Calculated properties

inverse Heusler CoFe2Si (No. 216), gap: HSE06; Meep, on r2SCAN; reticle-induced offset in best focus between two pitches 6.2 nm; image contrast of the mask's dense lines 98.4 %
MnV6Si (No. 200), gap: HSE06; Meep, on r2SCAN; reticle-induced offset in best focus between two pitches 11.5 nm; image contrast of the mask's dense lines 92.2 %
double perovskite RuGdBa2O6, gap: HSE06; an index that was given by hand (remark: with an index that was given by hand); reticle-induced offset in best focus between two pitches 15.8 nm; layer thickness d (OD = 3, λ = 193 nm) 155 nm; image contrast of the mask's dense lines 100 %; film RI at 193 nm 2.00
Ir3ZrMg2 (No. 65), gap: HSE06; an index that was given by hand (remark: with an index that was given by hand); reticle-induced offset in best focus between two pitches 16.0 nm; layer thickness d (OD = 3, λ = 193 nm) 52 nm; image contrast of the mask's dense lines 92.4 %; film RI at 193 nm 0.75; film k at 193 nm 2.20